We ran RPBE on r²SCAN+rVV10 geometries on single In atom on freestanding monolayer 1H-MoS2 with a V_Mo defect (remark: not checked against measurements; a trap on the path costs more to leave; leaving the opening costs more) and found that its cross-layer diffusion barrier starting at the landing site is 0.11 eV.
When one Zr atom on free-standing pristine monolayer 1T-HfS2 is calculated with rev-vdW-DF2 on r²SCAN+rVV10 geometries (remark: not checked against measurements), the cross-layer diffusion barrier starting at the landing site is 2.67 eV and the permeation barrier across the sheet, referenced to the lowest-energy site is 2.74 eV.
We ran rev-vdW-DF2 on Ca/1H-NbS2 free-standing monolayer with one S2 double vacancy, both S atoms of a column removed (one Ca atom) (remark: not checked against measurements; a trap on the path costs more to leave) and found that its cross-layer diffusion barrier starting at the landing site is 2.67 eV.
When a single Rh adatom on suspended graphene with one C vacancy, biaxially stretched by 2% is calculated with HSE06+rVV10 on r²SCAN+rVV10 geometries (remark: not checked against measurements; leaving the opening costs more), the cross-layer diffusion barrier starting at the landing site is 2.96 eV.
When a single Sb atom on free-standing graphene with a V4 pore formed by removing a C atom together with its three nearest neighbours, 6 rim atoms each capped by one H is calculated with HSE06+rVV10 on r²SCAN+rVV10 geometries (remark: not checked against measurements), the cross-layer diffusion barrier starting at the landing site is 1.09 eV and the permeation barrier across the sheet, referenced to the lowest-energy site is 1.23 eV.
We ran HSE06+rVV10 on r²SCAN+rVV10 geometries on lone Cs atom on a substrate-free h-BN monolayer with a four-atom hole left by taking out one N and its three nearest neighbours (remark: not checked against measurements; leaving the opening costs more) and found that its cross-layer diffusion barrier starting at the landing site is 1.03 eV.
When one Bi atom on free-standing monolayer GaS with one S vacancy in the upper face is calculated with RPBE on r²SCAN+rVV10 geometries (remark: not checked against measurements; may not be converged), the energy barrier for penetration through the sheet from above, measured from the landing site is 3.74 eV and the penetration barrier from below, relative to the landing site is 2.12 eV.
We ran HSE06+rVV10 on r²SCAN+rVV10 geometries on one Zr atom on free-standing pristine monolayer 1T-TiS2 (remark: not checked against measurements) and found that its cross-layer diffusion barrier starting at the landing site is 1.20 eV.
We ran r²SCAN+rVV10 on one iron atom on an unsupported 1T-TiS2 monolayer with two sulfur vacancies, one on each side, at the closest possible distance (remark: not checked against measurements; the empty opening is metastable; a trap on the path costs more to leave) and found that its cross-layer diffusion barrier starting at the landing site is 1.16 eV.
When single Cd atom on freestanding 1H-TaS2 monolayer with one S vacancy in the top S layer is calculated with rev-vdW-DF2 (remark: not checked against measurements), the energy barrier for penetration through the sheet from above, measured from the landing site is 4.10 eV and the penetration barrier from below, relative to the landing site is 4.10 eV.
When one Re atom on free-standing monolayer graphene with a V2 defect singly H-terminated at all 4 rim sites is calculated with HSE06+rVV10 on r²SCAN+rVV10 geometries (remark: not checked against measurements; a trap on the path costs more to leave; the highest hop lies on one face, not in the crossing; assumes that the spin changes freely; leaving the opening costs more), the cross-layer diffusion barrier starting at the landing site is 0.35 eV.
We ran rev-vdW-DF2 on r²SCAN+rVV10 geometries on single Sr atom on freestanding 1H-WS2 monolayer with one S vacancy in the top S layer (remark: not checked against measurements; assumes that the spin changes freely) and found that its energy barrier for penetration through the sheet from above, measured from the landing site is 9.92 eV and its penetration barrier from below, relative to the landing site is 8.53 eV.
We ran r²SCAN+rVV10 on single Pt atom on suspended graphene with a one-ring pore (six C atoms removed) and N substituted at its 6 rim sites (remark: not checked against measurements; the atom falls into the opening, which then holds it; leaving the opening costs more) and found that its cross-layer diffusion barrier starting at the landing site is 0.00 eV.
When one Sc atom on a free-standing graphene monolayer with a divacancy and 4 substitutional O at its rim is calculated with rev-vdW-DF2 on r²SCAN+rVV10 geometries (remark: not checked against measurements; leaving the opening costs more), the cross-layer diffusion barrier starting at the landing site is 0.76 eV and the permeation barrier across the sheet, referenced to the lowest-energy site is 1.24 eV.
When single Ru atom on freestanding monolayer 1H-MoS2 with a V_Mo defect is calculated with HSE06+rVV10 on r²SCAN+rVV10 geometries (remark: not checked against measurements; a trap on the path costs more to leave; leaving the opening costs more), the cross-layer diffusion barrier starting at the landing site is 0.26 eV.
When one Ni adatom on free-standing monolayer 1H-MoS2 with two S vacancies, one per face at the closest possible separation, under 4% biaxial tensile strain is calculated with RPBE on r²SCAN+rVV10 geometries (remark: not checked against measurements; assumes that the spin changes freely; leaving the opening costs more), the cross-layer diffusion barrier starting at the landing site is 0.67 eV.
When one Al atom on free-standing pristine monolayer h-BN, at 6% biaxial tension is calculated with HSE06+rVV10 on r²SCAN+rVV10 geometries (remark: not checked against measurements), the cross-layer diffusion barrier starting at the landing site is 2.76 eV.
When one Co atom on a suspended graphene membrane with two adjacent carbon atoms missing is calculated with RPBE on r²SCAN+rVV10 geometries (remark: not checked against measurements; leaving the opening costs more), the cross-layer diffusion barrier starting at the landing site is 0.01 eV.
We ran r²SCAN+rVV10 on one Ir atom on free-standing graphene with a single C vacancy, at 4% biaxial tension (remark: not checked against measurements; leaving the opening costs more) and found that its cross-layer diffusion barrier starting at the landing site is 1.64 eV.
When one Cu atom on free-standing monolayer h-BN with a single B vacancy, at 6% biaxial tension is calculated with r²SCAN+rVV10 (remark: not checked against measurements; leaving the opening costs more), the cross-layer diffusion barrier starting at the landing site is 0.22 eV.
We ran rev-vdW-DF2 on r²SCAN+rVV10 geometries on a single Mo atom on free-standing graphene with a V4 pore formed by removing a C atom together with its three nearest neighbours, 6 rim atoms each capped by one H (remark: not checked against measurements; may not be converged; leaving the opening costs more) and found that its cross-layer diffusion barrier starting at the landing site is 0.31 eV.
We ran rev-vdW-DF2 on r²SCAN+rVV10 geometries on single Ti adatom on a free-standing pristine 1H-MoS2 monolayer (remark: not checked against measurements; assumes that the spin changes freely) and found that its cross-layer diffusion barrier starting at the landing site is 2.09 eV.
When a single Mo atom on unsupported pristine trigonal-prismatic (1H) monolayer WSe2 at 4% equibiaxial tensile strain is calculated with rev-vdW-DF2 on r²SCAN+rVV10 geometries (remark: not checked against measurements; may not be converged; a trap on the path costs more to leave; assumes that the spin changes freely; this method shows no barrier at that structure), the cross-layer diffusion barrier starting at the landing site is -0.15 eV.
When Zn/1H-TaS2 free-standing monolayer with one S2 double vacancy, both S atoms of a column removed (one Zn atom) is calculated with r²SCAN+rVV10 on rev-vdW-DF2 geometries (remark: not checked against measurements; noisy, as this method makes the sheet falsely magnetic), the cross-layer diffusion barrier starting at the landing site is 1.27 eV.